Formula  Space group  Case  Theory  Result
Mg$_2$Si$_2$SbP$_3$  C2  (201) facet  r2SCAN  surface formation energy 0.77 J/m^2
Ca2SF2  P-3m1  -  r2SCAN  bulk modulus K 73 GPa